Simulation summary

We ran SCAN+rVV10 on BaCdAl2Si in Imm2 (remark: doubtful: it includes the strain energy of another functional's geometry) and found that its formation energy is -0.30 eV per atom. When AlTaO4 (aluminum tantalate) in C2/m is calculated with AK13, the calculated band gap is 4.69 eV. We ran hybrid DFT (HSE06) on BeZn3SeTe2S in Pmm2 and found that its longitudinal speed of sound in a polycrystal is 4.489 km/s, its transverse speed of sound in a polycrystal is 2.501 km/s and its elastic Debye temperature is 289.6 K. When AsTe3 in Pmmm (on the lattice of SbTe3) is calculated with DFT (r2SCAN) (remark: doubtful), the density of states within about 0.2 eV of the Fermi level is 0.569 states/eV per atom and the mean Fermi velocity is 12.06 10⁵ m/s.